Computed values

| crystal | system | method | remark | minimum segregation energy over all sites, referenced to an interstitial site in bulk NiSi2 (negative = attractive) [eV] |
|---|---|---|---|---|
| interstitial B at the metastable form of the coincidence interface of Si-terminated NiSi2(111) with N-terminated TiN(111) | one solute atom per 0.88 nm², matched at 7:12 surface cells, rotated by 10.9°, TiN strained by -2.8% and -2.8% | PBEsol | not checked against measurements; an idealized interface, with no sites tried inside the TiN; the clean interface may be only metastable | -3.76 |